With r2SCAN+D3(BJ)-ATM, we obtain for TaMoS3Te (space group P3m1) a formation enthalpy of -0.96 eV atom⁻¹. Calculations on Ag3CuIn4 (space group Pmm2) with LAK (remark: doubtful: it includes the strain energy of another functional's geometry) yield a formation enthalpy of 0.11 eV atom⁻¹. With PET-OMat-S (machine-learned potential), we obtain for NiPtTe2 (space group P-3m1) a formation enthalpy of -0.22 eV atom⁻¹. Calculations on Pb2LaTaO6 (space group R-3) with PW91 yield a formation enthalpy of -2.49 eV atom⁻¹.